Task: estimate the MVS result for Sc₂MnAgC in P4/mmm, no. 123 (+2.25% shear strain between [001] and [110]).
Answer: density of states within about 0.4 eV of the Fermi level 0.491 states/eV per atom and largest spin moment on one atom 3.536 μB

Task: estimate the rVV10 result for C₁₂H₁₂Cl₄AuN₂ in P1̄, no. 2 (at 2 GPa).
Answer: density of states within about 0.4 eV of the Fermi level 0.096 states/eV per atom

Task: estimate the r2SCAN+D3(BJ)-ATM+SOC result for C₁₂H₁₂N₂Te₂ in P1̄, no. 2 (at 1 GPa).
Answer: calculated smallest direct gap 1.463 eV

Task: estimate the TASK result for C₉H₈ClNO₃ in P1̄, no. 2 (at 1.5 GPa).
Answer: electron effective mass 4.28 m_e